Simulation summary

Task: estimate the revTPSS result for monoclinic Sr2PbB3P3O15 (space group No. 5) (remark: doubtful: it includes the strain energy of another functional's geometry).
Answer: energy of mixing ΔE_mix (reference states: PbBPO5 and SrBPO5, both in space group P3221) -0.545 meV atom⁻¹